Calculated properties

orthorhombic NiCu<sub>3</sub> [Pmmn], (001) facet, 8.6 Å film | HSE12s | near-Fermi-level density of states (DOS, window half-width ≈ 0.2 eV): 0.252 states/eV per atom
Sc2Ti2Ge2N [I4/mmm], (100) surface, 4.0 Å film | DFT-HSE06 | electron work function: 3.23 eV
monoclinic Hf<sub>7</sub>CrZn<sub>4</sub>N<sub>4</sub> [Cm] | DFT-PBEsol | near-Fermi-level density of states (DOS, window half-width ≈ 0.4 eV): 0.444 states/eV per atom | near-E<sub>F</sub> spin polarization: 1.70 % | largest local magnetic moment (spin contribution): 1.166 μ_B | enthalpy of mixing ΔH<sub>mix</sub> from the P63/mmc end members Cr<sub>2</sub>ZnN and Hf<sub>2</sub>ZnN: 20.59 meV atom⁻¹
cubic Rb<sub>2</sub>NaCuF<sub>6</sub> [Fm-3m] | optB86b-vdW | largest local magnetic moment (spin contribution): 1.074 μ_B
Cs4OBr2 [I4/mmm] | MACE-MPA-0 (machine-learned potential) | second-order elastic constant C<sub>11</sub>: 27.67 GPa | second-order elastic constant C<sub>12</sub>: 3.75 GPa | second-order elastic constant C<sub>13</sub>: 3.97 GPa | second-order elastic constant C<sub>33</sub>: 16.67 GPa | second-order elastic constant C<sub>44</sub>: -0.17 GPa | highest Γ-point phonon frequency of the simulation cell: 189.2 1/cm
TlCdCrCl6 [P312], neutral Cl interstitial, 27-atom cell | DFT-r2SCAN | maximum atomic displacement in the host lattice: 2.377 Å
rhombohedral Y<sub>3</sub>Sc<sub>4</sub>N<sub>7</sub> [R-3m], zirconium-on-yttrium substitution (ZrY) (site 1 of 2), 1 in 9 | r²SCAN+D3(BJ) | substitution energy E<sub>sub</sub>: -0.75 eV
orthorhombic YPdGa<sub>2</sub> [Cmcm], (010) facet, 5.0 Å film | DFT-r2SCAN | mean nearest-neighbour distance: 2.707 Å | film thickness t from the outermost nuclear positions: 3.268 Å | minimum interatomic distance: 2.615 Å
tetragonal Au<sub>5</sub>InGe [P4/mmm], neutral boron at an interstitial site (B<sub>i</sub>), 28-atom cell | DFT-HSE06 | near-Fermi-level density of states (DOS, window half-width ≈ 0.4 eV): 0.266 states/eV per atom
tetragonal U<sub>2</sub>Pt<sub>2</sub>In [P4/mbm], (100) facet, 3.8 Å film | DFT-PBEsol (remark: not the ground state) | calculated energy band gap: 0.00 eV [measured: bulk U2Pt2In (U3Si2 type, P4/mbm): band gap 0 eV (a metal, no gap)]
tetragonal ordered Mg<sub>0.2</sub>Zn<sub>0.8</sub>Te [I-4m2], cadmium-on-zinc substitution (CdZn) (site 1 of 2), 1 in 12 | SOGGA (remark: doubtful: it includes the strain energy of another functional's geometry) | substitution energy E<sub>sub</sub>: 0.06 eV
cubic CrNi<sub>3</sub>Te<sub>4</sub> [P-43m], neutral boron at an interstitial site (B<sub>i</sub>), 32-atom cell, from the pure elements | DFT-PBEsol | E<sub>form</sub>: 0.53 eV